Calculations on a Ga vacancy holding 3 added H near the Al2O3-on-GaN(0001) interface (at a depth of 3.4 Å in GaN, measured from interface 1 between its Ga face (0001) and Al2O3) with HSE06 hybrid DFT (remark: one site in one model; a metastable level; this method missed its lab check) yield a trap energy ET − EV for the +2/+1 transition, with respect to the GaN valence band of 0.67 eV.
Calculations on a Ga atom (bonded to 6 O; 3.11 Å from the defect) at an O vacancy with one H 3.6 Å away (charge -1; as H on metal; the missing O was bonded to 1 In and 2 Ga; the metals nearest to the vacant site are In at 1.5 Å, Ga at 1.7 Å, In at 2.5 Å, Ga at 3.0 Å and Ga at 3.3 Å) in amorphous In-Ga-O with In:Ga = 1:2 with LAK on r2SCAN geometries (remark: such values missed their lab check; a learned potential made the glass; metals trap two of the electrons, and in HSE06 such forms are almost never as stable as charge +1) yield a ⁷¹Ga NMR quadrupolar coupling parameter C_Q of 18.8 MHz.
With DFT-LDA, we obtain for Hf0.5Zr0.5O2:La,Mo (12.5 and 6.25 cat%, respectively) in the monoclinic P21/c phase (fully relaxed, single Hf13Zr13La4Mo2O64 SQS) (remark: not checked against measurements; the monoclinic phase is strongly distorted) a shortest lattice parameter of the pseudocubic cell of 5.124 Å, an intermediate pseudocubic lattice parameter of 5.158 Å and a longest pseudocubic lattice parameter of 5.378 Å.
Calculations on Al incorporated on the C sublattice (AlC) in 4H-silicon carbide (at the k site of the C sublattice, magnetization 1 μB (charge state +2) and 2 μB (charge state +1), metastable geometry in charge state +1) with HSE06 hybrid DFT (remark: the same atoms are lower as another defect; the spin is unsure) yield an ε(2+/+) − Ev of 1.04 eV and an Ec − ε(2+/+) of 2.10 eV.
Calculations on a Si atom (bonded to 4 O at 1.58 to 1.78 Å; 2.8 Å from the defect's centre; 5.4 Å into the amorphous SiO2 from the interface) at an O vacancy (charge +2; 5.7 Å into the amorphous SiO2 from the interface) in a stack of amorphous InGaZnO4 capped with amorphous SiO2 (model no. 2) with HSE06 hybrid DFT (remark: one small model of the interface; atoms move off their sites) yield a ground-state Si partial charge from intrinsic atomic orbitals of 1.86 e.
Calculations on a single Ti-for-N substitution in the top atomic plane of a TiN(100) slab (Ti does not stay on-site when relaxed) with r2SCAN+rVV10 on rescaled rev-vdW-DF2 geometries (remark: the same calculation in rev-vdW-DF2 missed its lab check on pure metals; magnetic, but relaxed without spin; metastable, as the impurity lies lower away from the site; reference state: run without spin, though it may be magnetic) yield a ΔE_seg (this site minus the equivalent site at 4.3 Å depth) of -4.32 eV.
Calculations on a lone HCl molecule on free-standing graphene with a one-ring nanopore of six missing atoms (in the physisorbed state) with rev-vdW-DF2 on r2SCAN+rVV10 geometries (remark: the molecule can also react with the sheet) yield a magnitude of the strongest oppositely oriented atomic moment, PAW-sphere integration of 0.51 μ_B and a largest site-projected magnetic moment, absolute value within its PAW sphere of 0.52 μ_B.
With RPBE-D3(0) on r2SCAN+rVV10 geometries, we obtain for one He atom on free-standing monolayer 1H-MoTe2 with one Te vacancy in the upper face (at the transition state for passing through) a total magnetic moment of 0.00 μ_B, a magnitude of the strongest oppositely oriented atomic moment, PAW-sphere integration of 0.68 μ_B and a largest site-projected magnetic moment, absolute value within its PAW sphere of 0.69 μ_B.
With r2SCAN ΔSCF on r2SCAN+rVV10 geometries, we obtain for an N atom (bonded to 2 C and Hf, and to Ta of the surface; N-C 1.47 to 1.49 Å, N-Hf 2.28 Å, N-surface Ta 2.32 Å; one of 2 alike) of intact adsorbed Hf(NEtMe)4 on clean c-TaN(100) with a distorted structure (at a coverage of 0.65/nm²) (remark: not checked against measurements; the thin slab distorts; the surface is metastable, as it has a lower form; the slab is probably too thin, so it may be 0.4 eV off; the hole is probably overscreened in this small cell) a core-level N 1s binding-energy shift (relative to N bonded to 2 C and Hf in gaseous Hf(NEtMe)4, after adding the adsorbate-free surface's work function) of -0.27 eV and a final-state (screening) part of the N 1s shift (relative to N bonded to 2 C and Hf in gaseous Hf(NEtMe)4, after adding the adsorbate-free surface's work function) of -1.85 eV.
With PBE0-D3(BJ)/SMD//B3LYP-D4 with no outer waters, we obtain for the aqueous equilibrium [Ce(H2O)8]³⁺ + CH3O3S⁻ ⇌ [Ce(CH3O3S)(H2O)8]²⁺ (ligand, in any protonation state: methanesulfonate) (remark: the same calculation in ωB97M-V/SMD missed its lab check; the method's mean absolute error on like measurements is 10.0 log units) a binding constant expressed as log10 K at 25 °C of 1.1.
Calculations on SiMe3Cl adsorbed on fluorinated hexagonal La2O3(0001), with 15.0 F per nm² (molecularly adsorbed at 0.83 per nm²) with r2SCAN+rVV10 (remark: one of several forms of this termination; the surface is metastable, as it has a lower form) yield a net Bader charge of the adsorbate of 0.05 e and an adsorption-induced vacuum level shift of -0.66 eV.
Calculations on surface decomposition of AlHI* to AlH* + I* on the Al termination of NiAl(100) with RPBE//rev-vdW-DF2 (remark: this method puts whole depositions too far uphill) yield a reaction energy for separately adsorbed reactants and products of -0.40 eV.
With r2SCAN meta-GGA, we obtain for the O-site Cl dopant in amorphous InGaZnO (In/Ga/Zn = 3/2/1) (charge +1, as a chloride ion, with Cl bonded to Ga at 2.45 Å, In at 2.50 Å, In at 2.56 Å, In at 2.66 Å) (remark: a learned potential made the glass) a highest local vibrational mode frequency of the defect (harmonic, frozen host) of 309 cm^-1 and a Bader partial charge on that chlorine of -0.62 e.
With GGA-PBEsol, we obtain for polar orthorhombic (Pca21) HfO2 with Er on 6.25% of the cation sites and compensating vacancies on 1.56% of the O sites ((001) film at +2% biaxial strain, one quasi-random Hf30Er2O63 cell, uniform polarization reversal with oxygen crossing the cation planes, through Pbcm) (remark: not checked against measurements) a ferroelectric switching barrier of 168.5 meV per formula unit, a reaction energy of polarization switching, E_final − E_initial, without dopant rearrangement of 3.4 meV per formula unit and a Psp (half the switching charge along c) of 69.2 μC/cm².
Calculations on the reaction SiH3N(CH3)2* → N(CH3)2* + SiH3* on Co/Si-terminated CoSi(100) precovered with 2.6 acac per nm² (1.56 nm² cell, acac: acetylacetonate) with optB88-vdW//rev-vdW-DF2 (remark: the same calculation in rev-vdW-DF2 missed its lab check on clean surfaces' barriers; it may split as it lands; only an estimate, as no saddle converged) yield an energy barrier for the surface reaction from the adsorbed initial state of 1.49 eV.
Calculations on the gas-phase dissociation Fe(C2Me2)(CO)4 → Fe(C2Me2)(CO)3 + CO (C2Me2: 2-butyne) with PBE0-D3(BJ)//ωB97X-D3(BJ) (remark: not checked against measurements) yield a bond dissociation energy (BDE) at 0 K of 0.76 eV.